First-principles data

WMoS2Te2 in P-6m2, hexagonal / rVV10 / heat of formation: -0.46 eV atom⁻¹
CoRhBO4 in Pnma, orthorhombic / PBE+U / heat of formation: -1.79 eV atom⁻¹
HfSnP2Br2 in Pm, monoclinic / PBEsol (remark: doubtful: it includes the strain energy of another functional's geometry) / heat of formation: -0.65 eV atom⁻¹
lithium actinium mercury germanide (LiAc4HgGe2) in R-3m, rhombohedral / PBEsol / heat of formation: -0.45 eV atom⁻¹
BaHgOSe in Pm, monoclinic / r2SCAN (remark: doubtful: it includes the strain energy of another functional's geometry) / heat of formation: -1.45 eV atom⁻¹
lead zirconium ruthenium oxide (Pb3ZrRu2O9) in Cmmm, orthorhombic / LDA (remark: doubtful: it includes the strain energy of another functional's geometry) / heat of formation: -1.71 eV atom⁻¹
RuNiGe4 in R-3m / PBE / heat of formation: -0.12 eV atom⁻¹
potassium indium selenide (KInSe2) in I-42d, tetragonal / PBEsol (remark: doubtful: it includes the strain energy of another functional's geometry) / heat of formation: -0.82 eV atom⁻¹
Al4C2TeSe in R3m / PET-OMAD-S (machine-learned potential) / heat of formation: -0.10 eV atom⁻¹
calcite-type indium borate / PBEsol (remark: doubtful: it includes the strain energy of another functional's geometry) / heat of formation: -2.13 eV atom⁻¹
In3BP4 in Pmmm, orthorhombic / RPBE (remark: doubtful: it relaxed to a cell whose proportions differ from the given one's by over 8%) / heat of formation: 0.48 eV atom⁻¹
tantalum vanadium oxide (TaVO5) in P2/m, monoclinic / PBE / heat of formation: -2.47 eV atom⁻¹
magnesium zinc chloride (MgZnCl4) in P2/m, monoclinic / LDA (remark: doubtful: it includes the strain energy of another functional's geometry) / heat of formation: -1.68 eV atom⁻¹
Hg2ZnCd3SSe5 in P3m1, trigonal / PET-OMAD-S (machine-learned potential) / heat of formation: -0.44 eV atom⁻¹
intermetallic MnCoPd3Ni3 in Pmm2, orthorhombic / SevenNet-l3i5 (machine-learned potential) / heat of formation: -0.04 eV atom⁻¹
intermetallic MnFePtCo in Pmmm, orthorhombic / PBEsol / heat of formation: -0.10 eV atom⁻¹